Computed values

Au at the Cu Σ11 (113) symmetric tilt GB with [11̄0] tilt axis (fcc) (one impurity atom per 0.85 nm²) was studied in r²SCAN (remark: this method missed its lab check), where its segregation energy at the most stable site, relative to a substitutional site in bulk Cu (negative = favorable segregation) equals -0.26 eV.